{"compound": "wurtzite GaN", "space_group": "P63mc", "system": "interstitial O, charge -1, spin 1/2, about Cs symmetry, nucleus: Ga with 4 N at 1.95 to 1.99 Å, 4.31 Å from the atom with the most spin, mean of 2 alike", "method": "PBEsol on HSE06 geometries", "remark": "this charge is never the stable one", "C_Q(⁶⁹Ga) [MHz]": 12.1, "∫(ρ↑ − ρ↓) dV over the atom's Voronoi cell [electrons]": 0.003}